With r²SCAN, we obtain for the (113) surface of HfPt5Al (P4/mmm) an E_surf of 2.07 J m⁻².

Calculations on B10 Bi5 O24 Tl1 (P-1, no. 2) with HSE06+D3 yield a calculated E_g (direct) of 3.34 eV, a calculated band gap with SOC of 3.25 eV, a ρ of 6.31 g/cm^3 and a formation energy with respect to competing phases of 34 meV per atom.

With r²SCAN+U, we obtain for Mg3 Na1 O16 Si1 Ti7 (P1, no. 1) an atomic volume of 11.1 A^3/atom.

With HSE06, we obtain for O6 W1 Zn3 (C2/c, no. 15) a calculated E_g (direct) of 4.24 eV and a calculated band gap with SOC of 4.03 eV.

Calculations on Al2 S5 Si1 Te2 Tl4 (P-1, no. 2) with r²SCAN+rVV10 yield a ρ of 5.84 g/cm^3, a formation energy with respect to competing phases of 26 meV per atom and a cohesive energy E_c of 3.76 eV/atom.

With r²SCAN, we obtain for Pt1 Rh1 Si1 Sr1 (Cmcm, no. 63) a total magnetic moment per atom of 0.00 μ_B/atom.

With r²SCAN, we obtain for Ba4 H6 Lu3 Na1 O6 (I4/mmm, no. 139) a ΔH_f of -2.11 eV/atom.

With r²SCAN, we obtain for delafossite AgInO2 (R-3m) a ρ of 7.17 g/cm^3, a formation energy with respect to competing phases of -31 meV per atom and a cohesive energy E_c of 3.98 eV/atom.

Calculations on Nd1 S2 Se1 Y1 (Pnma, no. 62) with HSE06+D3 yield an atomic volume of 22.4 A^3/atom.

Calculations on Al6 Au1 La1 (P4/mmm, no. 123) with r²SCAN yield a total magnetic moment per atom of 0.00 μ_B/atom.

With r²SCAN+rVV10, we obtain for TlSi3P2 (C2/m) a ρ of 4.46 g/cm^3 and a cohesive energy E_c of 4.07 eV/atom.

Calculations on Bi1 Ni6 Sb5 (P-62m, no. 189) with r²SCAN yield an atomic volume of 17.5 A^3/atom.